DFT results

## HfTiO4 (space group C2/m)
LAK results
direction-averaged hole mass mh (harmonic mean): 3.405 m₀

## PbZrO2Se (space group P4mm)
GGA-PBE results
remark: doubtful
direction-averaged hole mass mh (harmonic mean): 0.633 m₀

## HfSi2O6 (space group C222)
GGA-PBE results
remark: doubtful
direction-averaged hole mass mh (harmonic mean): 1.910 m₀

## ZrSiC2 (space group Cm)
GGA-PBE results
direction-averaged hole mass mh (harmonic mean): 1.625 m₀

## Cu2ScGaO4 (space group P-3m1)
GGA-PBEsol results
remark: doubtful
direction-averaged hole mass mh (harmonic mean): 1.322 m₀

## ZnF2 (space group P6222)
GGA-PBEsol results
direction-averaged hole mass mh (harmonic mean): 1.998 m₀

## ZnSnO2 (space group P4mm)
PBE+D3(BJ) results
remark: doubtful
direction-averaged hole mass mh (harmonic mean): 1.079 m₀

## Sc2Ge2Se5 (space group P-3m1)
DFT-LDA results
direction-averaged hole mass mh (harmonic mean): 0.757 m₀